formula; system; theory; remark; result
amorphous Al2O3 with 7.2 OH per 100 Å² of surface; "reaction [C2H3O2]* + WCl5 → Cl* + [C2H3O2]WCl4* at a full inhibitor layer of acetic acid (bound by AcOH + OH* → C2H3O2* + H2O; 5.4 per nm²), less one molecule per cell,, lateral cell area 1.11 nm², under 10 Pa of gas"; transition-state theory on rev-vdW-DF2//r2SCAN+rVV10; "not checked against measurements; from a constrained structure, not a true saddle; one patch of a glass that a learned potential made; the product can fall back, so it assumes a further step that takes 1 s; the reference layer relaxed to a lower form; the slab has a lower form; with estimated vibrations"; "log10(net TOF / s⁻¹) at 250 °C, without competing reactions -13.2; log10(net TOF / s⁻¹) at 400 °C, without competing reactions -13.5; log10(net TOF / s⁻¹) at 550 °C, without competing reactions -13.6"
amorphous HfO2 with 6.7 OH per nm²; "reaction [C4H9S]* + Hf(MeCp)2Me(OMe) → Me* + [C4H9S]Hf(MeCp)2(OMe) (Hf(MeCp)2Me(OMe) = methoxo(methyl)bis(methylcyclopentadienyl)hafnium) at a full inhibitor layer of butanethiol (bound by BuSH + OH* → C4H9S* + H2O; 3.3 per nm²), less one molecule per cell,, 1.19 nm² cell, gas at 10 Pa"; transition-state theory on ωB97M-V//r2SCAN+rVV10; "not checked against measurements; one patch of a glass that a learned potential made; with estimated vibrations"; "log10(net TOF / s⁻¹) at 150 °C, without competing reactions -15.1; log10(net TOF / s⁻¹) at 250 °C, without competing reactions -11.4; log10(net TOF / s⁻¹) at 350 °C, without competing reactions -9.0"